When the Nb(Hf)–v(O) pair in monoclinic hafnium(IV) oxide in P2₁/c, #14 (O site surrounded by 4 Hf atoms averaging 2.20 Å away, m_tot(q = -1) = 2 μB, m_tot(q = -2) = 1 μB) is calculated with r²SCAN (remark: from an extrapolated curve; such barriers missed their lab check, and real ones can be far lower), the Marcus barrier for electron capture in charge state -1 is 0.14 eV.